First-principles data

Ga3ScO6 [Cm]; PBE; energy of formation: -2.17 eV per atom
Ni3PtGeSi3 [Pm]; LDA; energy of formation: -0.57 eV per atom
Hf5As5O2 [C2/m]; SevenNet-0 (machine-learned potential); energy of formation: -1.40 eV per atom
OsTl2Cl3Br3 [Fmm2]; r2SCAN (remark: doubtful: it includes the strain energy of another functional's geometry); energy of formation: -0.83 eV per atom
Pd4SnN4 [P-43m]; r2SCAN (remark: doubtful: it includes the strain energy of another functional's geometry); energy of formation: 1.05 eV per atom
GaAuNBr [R3m]; r2SCAN; energy of formation: 0.14 eV per atom
HfGeTi2O8 [Pmm2]; r2SCAN (remark: doubtful: it includes the strain energy of another functional's geometry); energy of formation: -2.93 eV per atom
VNbTaN3 [P3m1]; PBEsol (remark: doubtful: it includes the strain energy of another functional's geometry); energy of formation: -1.29 eV per atom
AlCuCoTi [P4mm]; PBE; energy of formation: -0.36 eV per atom
B4AlNAs4 [R3m]; PBEsol; energy of formation: -0.25 eV per atom
Nb2Fe2Zn2O9 [Cc]; PBE+U; energy of formation: -2.29 eV per atom
MoAg [Cmmm]; AM05; energy of formation: 0.50 eV per atom